hydroxylated α-cristobalite SiO2(101) (single silanols, 4.9 OH/nm²), band of the O-H stretch of OH bonded to Hf and Si (one mode per cell) at the reacting site after the step O-HfCl2(OH)* + H2O → O-HfCl(OH)2* + HCl (earlier: HfCl4 binds at O-H and loses Cl as HCl, then H2O replaces the grafted group's Cl with OH, releasing HCl), 1.6 nm² cell | r²SCAN+rVV10 (remark: the product may have lower forms) | average length of the bonds undergoing the stretching vibration 0.968 Å | k_∥ (Cartesian, interatomic, along the bond) 46.7 eV/Å²
clean Si(001)-2×1, band of the symmetric Si-Cl stretch of Cl bonded to Si (mixed with the Ge-Si stretch of Si bonded to three Cl and Ge; one mode per cell) at the reacting site after the step SiHCl3(g) → SiCl3* + H* (at the two atoms of one dimer (bare Ge and bare Ge)), 2.4 nm² cell | r²SCAN+rVV10 (remark: the product may have lower forms) | average length of the bonds undergoing the stretching vibration 2.051 Å | k_∥ (Cartesian, interatomic, along the bond) 14.1 eV/Å² | participation of the named motion in the band 60 %
bare (110)-oriented Mo, band of the C-H stretch of CH bonded to two C and two Mo (4 modes per cell) at the reacting site before the step C5H5* → C5H4* + H* (earlier: Cp is adsorbed alone), 1.1 nm² cell | r²SCAN+rVV10 | average length of the bonds undergoing the stretching vibration 1.087 Å | k_∥ (Cartesian, interatomic, along the bond) 31.8 eV/Å²
hydroxylated hexagonal La2O3(0001), with 10.0 OH per nm², band of the O-H stretch of weakly hydrogen-bonded OH bonded to three La (the lower in wavenumber of 2 such; one mode per cell) at the reacting site before the step O-H* + O-HfCl3* → (O)2HfCl2* + HCl (earlier: HfCl4 binds at O-H and loses Cl as HCl), 1.2 nm² cell | DFT-PBEsol (remark: one of several forms of this termination) | average length of the bonds undergoing the stretching vibration 0.984 Å